Simulation summary

At the r2SCAN on r2SCAN+rVV10 geometries level, a surface O atom (bonded to Si, and to In of the adsorbate; 1.6 Å below the adsorbate-free surface's top heavy atom) beside the adsorbed product of the step O-H* + (O)2InMe* → (O)3In* + CH4 (earlier: InMe3 binds at O-H and loses Me as CH4, then the grafted group loses Me as CH4 to another O-H) on OH-terminated amorphous SiO<sub>2</sub> (4.1 OH nm⁻²) (surface coverage 0.69 nm⁻²) (remark: one small patch, and a learned potential made the glass; the surface is metastable, as it has a lower form; the product may have lower forms) shows a Bader atomic charge q(O) in the electronic ground state of -1.47 e and a Bader charge on O in the core-hole state, including the charge of the hole of -0.84 e.